First-principles data

GdBi15O16(SO3)8 (space group P1) | r2SCAN meta-GGA (remark: the magnetic order is undecided) | magnetic moment 0.11 μB per atom